Computed values

Pt2SbAs3 in P2_1 by HSE06 hybrid DFT -> calculated band gap 0.11 eV
Co5Si in P6_3/mmc, (10-10) facet by r2SCAN meta-GGA -> surface energy 1.95 J/m2